Crystal  Space group  Theory  Result
LaPt4In  F-43m  r²SCAN  interband ε2 (3 eV) 15; interband ε2 (5 eV) 10
Sc2RhAu6  C2/m  r²SCAN  interband ε2 (0.5 eV) 67; interband ε2 (0.75 eV) 43; interband ε2 (1 eV) 31; interband ε2 (1.25 eV) 25; interband ε2 (1.5 eV) 21; interband ε2 (2 eV) 22
YMgRhCu  F-43m  r²SCAN  interband ε2 (0.5 eV) 108; interband ε2 (0.75 eV) 42; interband ε2 (1 eV) 21; interband ε2 (1.25 eV) 12; interband ε2 (1.5 eV) 9.4; interband ε2 (2 eV) 8.8
La2Cu2P3  C2/m  r²SCAN  interband ε2 (0.5 eV) 5.7; interband ε2 (0.75 eV) 11; interband ε2 (1 eV) 11; interband ε2 (1.25 eV) 15; interband ε2 (1.5 eV) 14; interband ε2 (2 eV) 13
Li3Pt2P  I41/amd  r²SCAN  interband ε2 (3 eV) 13; interband ε2 (5 eV) 7.2
YbFe2Si2  I4/mmm  r²SCAN  interband ε2 (0.5 eV) 58; interband ε2 (0.75 eV) 43; interband ε2 (1 eV) 31; interband ε2 (1.25 eV) 23; interband ε2 (1.5 eV) 20; interband ε2 (2 eV) 14
HgCd4Po5  R3m  r2SCAN+rVV10  interband ε2 (0.5 eV) 4.6; interband ε2 (0.75 eV) 3.6; interband ε2 (1 eV) 3.3; interband ε2 (1.25 eV) 4.4; interband ε2 (1.5 eV) 4.8; interband ε2 (2 eV) 11
ScPtBi  F-43m  r²SCAN  interband ε2 (0.5 eV) 10; interband ε2 (0.75 eV) 10; interband ε2 (1 eV) 10; interband ε2 (1.25 eV) 10; interband ε2 (1.5 eV) 10; interband ε2 (2 eV) 20
Mg2Ga2Al  P4/mbm  r²SCAN  interband ε2 (3 eV) 10; interband ε2 (5 eV) 3.1
Ti2FePt  P4/mmm  r²SCAN  interband ε2 (3 eV) 17; interband ε2 (5 eV) 12
MgNiGa2  Cmcm  r²SCAN  interband ε2 (3 eV) 20; interband ε2 (5 eV) 7.3
Ta3NbSe2  P4mm  r2SCAN+rVV10  interband ε2 (3 eV) 12; interband ε2 (5 eV) 10